Task: estimate the MACE-MPA-0 (machine-learned potential) result for Ta2Nb2C3Si in R3m.
Answer: V/N 12.7 Å³/atom